Calculated properties

When tungsten monoboride (WB) (Pnma) is calculated with DFT-r2SCAN, the calculated density is 15.57 g/cm³, the cohesion energy is 7.42 eV per atom and the D(EF) is 0.412 per eV per atom. In the lab, WB (tetragonal, I41/amd) shows a cohesive energy of 7.73 eV per atom (atomization energy from thermochemical data at 298 K). In the lab, WB (α, MoB type, I41/amd) shows a density of 15.3 g/cm³.